Calculated properties

4H-SiC (P63mc, No. 186), nearest-neighbor B_Si–O_C pair
functional: DFT (r2SCAN)
trap level Et − Ev (0/+1): 2.40 eV

chalcopyrite MgSiP2 (I-42d, No. 122), Al_Si, optimal growth conditions for forming the defect
functional: r²SCAN with HSE06 band edges
remark: further charges may be stable
defect formation energy at mid-gap: 0.75 eV

Mn3B4 (Immm, No. 71), (112) surface, B-terminated, with MnB beneath
functional: DFT (r2SCAN)
WF: 4.81 eV

NaZnP (P4/nmm, No. 129), Zn_i
functional: r²SCAN with HSE06 band edges
remark: further charges may be stable
unpaired electron number in the q = +2 state: 0.00
unpaired electron number in the q = +1 state: 1
unpaired electron number in the q = 0 state: 0.00
unpaired electron number in the q = -2 state: 0.00

Sb2Te5 (C2/m, No. 12)
functional: r²SCAN+rVV10
minimum antimony–tellurium bond distance d_min: 2.84 Å
shortest Te–Te distance: 3.03 Å

ThCr2Si2-type BaRu2As2 (I4/mmm, No. 139), (103) surface, Ru-terminated, with As beneath
functional: DFT (r2SCAN)
WF: 3.71 eV

Cd4ZnS5 (R3m, No. 160), excess electron self-trapped as a small polaron
functional: DFT (r2SCAN)
remark: no self-trapped carrier was found
energy gain of the trapped state over the delocalized state: 0.00 eV

SrCu3O4 (Cmmm), (001) surface, ending in half a plane of Sr over Cu3O4
functional: DFT (r2SCAN)
μ_loc (topmost Cu atoms): 0.54 Bohr magnetons

Na2Ba2UO2S4 (P-1, No. 2), V_O
functional: r²SCAN with HSE06 band edges
remark: further charges may be stable
unpaired electron number in the q = +2 state: 0.00
unpaired electron number in the q = +1 state: 1
unpaired electron number in the q = 0 state: 2

Ti3Zn3N (Fd-3m), neutral Ti vacancy, Ti-rich
functional: DFT (r2SCAN)
unrelaxed defect formation energy: 3.44 eV
Δμ_tot: 5.4 Bohr magnetons

Ga3Al2P3S3 (Pmm2, No. 25), P_S, Wyck. 2h, x/a = 0.5, y/b = 0.34, z/c = 0.73
functional: r²SCAN with HSE06 band edges
remark: further charges may be stable
0–0 transition energy for electron capture starting from charge state 0: 1.71 eV
Franck–Condon relaxation energy on electron trapping by the 0 charge state: 0.41 eV
mean phonon energy Eph for capture of an electron by the 0 charge state: 32 meV
lower bound on the Huang–Rhys factor S for electron capture in charge state 0: 13.0
classical barrier for nonradiative electron capture in the 0 charge state: 1.03 eV
PL band maximum ħω_max for radiative capture of a CBM electron in charge state 0: 1.30 eV

KAu(SO4)2 (C2/c, No. 15), (010) surface, terminated by 2 O, with 2 O and 2 O beneath
functional: DFT (r2SCAN)
occupied surface-state energy referenced to the valence band top: 0.16 eV
isotropic surface stress f (tensile positive): 0.2 N/m